formula; system; method; remark; electronic energy change of the reaction, ΔE [eV]; Gibbs free energy of reaction at 200 °C and 1 bar partial pressure of each gas [eV]; Gibbs free energy of reaction at 300 °C and 1 bar partial pressure of each gas [eV]; Gibbs free energy of reaction at 400 °C and 1 bar partial pressure of each gas [eV]
reaction Co(tmeda)Cl2(g) + 2/3 NH3(g) → Co(s) + CH3N(CH3)CHCHN(CH3)CH3(g) + H2(g) + 1/3 N2(g) + 2 HCl(g); tmeda: tetramethylethylenediamine; rev-vdW-DF2; this method missed its lab check, putting depositions too far uphill; 2.21; -0.03; -0.40; -0.76
the reaction 1/3 [CuCl]3(g) + 1/2 H2O(g) → Cu(s) + 1/4 O2(g) + HCl(g); -; rev-vdW-DF2; this method missed its lab check, putting depositions too far uphill; 0.98; 0.70; 0.66; 0.62
reaction HfCpCl3(g) + 3 SiH2Cl2(g) → HfSi(s) + CpH(g) + 2 SiHCl3(g) + 3 HCl(g); -; rev-vdW-DF2; this method missed its lab check, putting depositions too far uphill; 3.68; 2.58; 2.36; 2.14
the reaction Ti(N(CH3)2)4(g) + 2/3 Si3H8(g) → TiSi2(s) + 2 HN(CH3)2(g) + 2 CH3NCH2(g) + 8/3 H2(g); -; optB88-vdW//rev-vdW-DF2; this method missed its lab check, putting depositions too far uphill; 2.57; -0.66; -1.28; -1.90
reaction 5/2 Zr(CH3O)(MeCp)2(CH3)(g) + Si2Cl6(g) → ZrSi2(s) + 3/2 ZrCl4(g) + 5 cyclo[C(CH2)CHCHCHCH](g) + 5/4 C2H2(g) + 5/2 CO(g) + 35/4 H2(g); -; RPBE//rev-vdW-DF2; this method missed its lab check, putting depositions too far uphill; 14.62; 2.04; -0.10; -2.24
reaction 3 WO2Cl2(g) + 4 CO(g) → W(s) + 2 WOCl3(g) + 4 CO2(g); -; rev-vdW-DF2; this method missed its lab check, putting depositions too far uphill; -1.18; -0.05; 0.13; 0.31
reaction Ru(cymene)(chd)(g) + O2(g) → Ru(s) + cyclo[C(C(CH2)(CH3))CHCHC(CH3)CHCH](g) + C6H6(g) + 2 H2O(g); chd: 1,3-cyclohexadiene, cymene: p-cymene; r2SCAN+rVV10//rev-vdW-DF2; this method missed its lab check, putting depositions too far uphill; -4.24; -5.96; -6.30; -6.64